First-principles data

At the r²SCAN+rVV10 level, the reaction O-H* + SiH3(NiPr2) → O-SiH3* + HNiPr2 (first ligand exchange) on GaAs(110) fully covered by OH on the top Ga sites and H on the top As sites, one per site (1.35 nm² slab cell) shows a d(H–N) at the TS (bond formed) of 1.21 Å, a d(Si–O) at the TS (bond formed) of 2.28 Å, a d(O–H) at the TS (bond cleaved) of 1.28 Å, a d(Si–N) at the TS (bond cleaved) of 1.84 Å and a lower bound on the imaginary mode frequency at the first-order saddle point of 878 cm^-1.